{"formula": "a-InGaZnO4 at a low density of 5.53 g/cm³", "case": "Ga atom (neighbours O at 1.76, 1.77 and 1.80 Å; nearest metal Ga at 2.94 Å; 2.39 Å from the defect) at an O vacancy (charge +2; the missing O was bonded to 1 In, 1 Ga and 2 Zn; nearest metals Ga at 2.4 Å, In at 2.5 Å, Zn at 2.5 Å, Zn at 2.8 Å and Ga at 3.2 Å)", "xc": "r2SCAN ΔSCF", "remark": "not checked against measurements; a learned potential made the glass; without the cell's charged background, about 0.2 eV higher per unit of positive charge", "core-electron binding energy shift ΔCEBE of Ga 2p from the Ga mean in the defect-free film [eV]": 0.99}